Crystal	Symmetry	Functional	Result
tetragonal LaTaReO6	P-4n2	DFT-r2SCAN	μ₀M (noncollinearity allowed) 0.00 T; net moment per magnetic atom from an unconstrained noncollinear calculation 0.00 Bohr magnetons
trigonal MnFeSc2O6	P31m	r²SCAN+U	μ₀M (noncollinearity allowed) 0.00 T; net moment per magnetic atom from an unconstrained noncollinear calculation 0.00 Bohr magnetons
tetragonal K8Os3Nb5O24	I4/mmm	DFT-r2SCAN	μ₀M (noncollinearity allowed) 0.02 T; net moment per magnetic atom from an unconstrained noncollinear calculation 0.34 Bohr magnetons
MnRh2O5H	P63/mmc	DFT-r2SCAN	μ₀M (noncollinearity allowed) 0.00 T
Fe3AlN4	P-43m	DFT-r2SCAN	μ₀M (noncollinearity allowed) 0.00 T; net moment per magnetic atom from an unconstrained noncollinear calculation 0.00 Bohr magnetons
hexagonal NaFe3Pt2O9	P63/mcm	r²SCAN+U	μ₀M (noncollinearity allowed) 0.00 T; net moment per magnetic atom from an unconstrained noncollinear calculation 0.00 Bohr magnetons
trigonal Ti5V14O24	P-3m1	r²SCAN+U	μ₀M (noncollinearity allowed) 0.00 T; energy gain of the most stable spin configuration, collinear or otherwise, over ferromagnetic alignment 234 meV per magnetic atom
cubic Fe3InO6	Ia-3	r²SCAN+U	μ₀M (noncollinearity allowed) 0.00 T; energy gain of the most stable spin configuration, collinear or otherwise, over ferromagnetic alignment 118 meV per magnetic atom